Simulation summary

We ran LDA on monoclinic CuAgGe4P6 in Cm, no. 8 (remark: doubtful: it includes the strain energy of another functional's geometry) and found that its alloy formation enthalpy from the Imm2 parent compounds CuGe2P3 and AgGe2P3 is 6.789 meV per atom.